Calculated properties

gas-phase dissociative electron attachment e⁻ + TeCl(NHtBu) → Te(NHtBu)⁻ + Cl / CCSD(T)//ωB97X-D3(BJ) (remark: not checked against measurements) / 0 K thermochemical threshold energy 1.11 eV
gas-phase dissociative electron attachment e⁻ + SbMe2(tBu) → SbMe(tBu) + CH3⁻ / B2GP-PLYP-D3(BJ)//ωB97X-D3(BJ) (remark: not checked against measurements) / 0 K thermochemical threshold energy 2.51 eV
isopropyl anion formation by dissociative electron capture on gas-phase Y(iPr)Cl<sub>2</sub>, with neutral YCl<sub>2</sub> / ωB97M-V//ωB97X-D3(BJ) (remark: not checked against measurements) / 0 K thermochemical threshold energy 2.95 eV
gas-phase ion-pair formation e⁻ + MgCp(NHtBu) → MgCp⁻ + NHtBu⁺ (rearranged) + e⁻ / B2GP-PLYP-D3(BJ)//ωB97X-D3(BJ) (remark: not checked against measurements) / 0 K thermochemical threshold energy 7.30 eV
gas-phase dissociative ionization e⁻ + Cr(CO)5(NCMe) → Cr(CO)4(NCMe) + CO⁺ + 2 e⁻, NCMe: acetonitrile / B2GP-PLYP-D3(BJ)//ωB97X-D3(BJ) (remark: not checked against measurements) / 0 K thermochemical threshold energy 15.76 eV
the gas-phase dissociative electron attachment e⁻ + SiEt3Cl → SiEt3 + Cl⁻ / CCSD(T)//ωB97X-D3(BJ) (remark: not checked against measurements) / 0 K thermochemical threshold energy 1.54 eV
gas-phase dissociative electron attachment e⁻ + Ti(OMe)4(OMe2) → Ti(OMe)3(OMe2) + OCH3⁻ / r2SCAN-D4//ωB97X-D3(BJ) (remark: not checked against measurements) / 0 K thermochemical threshold energy 2.73 eV
gas-phase dissociative electron attachment e⁻ + BBr3(NHMe2) → BBr3⁻ + HNMe2 / CCSD(T)//ωB97X-D3(BJ) (remark: not checked against measurements) / 0 K thermochemical threshold energy 0.63 eV